Calculated properties

According to PBEsol ΔSCF on r2SCAN geometries, the Ge(Si)–Al(Si) complex in Si (charge -1, atom: Si with 3 Si at 2.34 Å and 1 Al at 2.41 Å, 2.4 Å from the defect) (remark: such values missed their lab check; one k-point can split like atoms by about 0.3 eV; the frozen core may make Si's shifts 10 to 20% too large) has a Si 2p binding energy shift with respect to the pristine bulk of -0.78 eV.

According to r2SCAN+rVV10, the reaction [C2H5O]* + HfCl4 → Cl* + [C2H5O]HfCl3 at a full inhibitor layer of ethanol (bound by EtOH → C2H5O* + ½ H2; 6.7 per nm²), less one molecule per cell, on bare (100) face of TiN (1.78 nm² cell) (remark: not checked against measurements) has a reaction energy from the separated reactants to the separated products of 0.21 eV.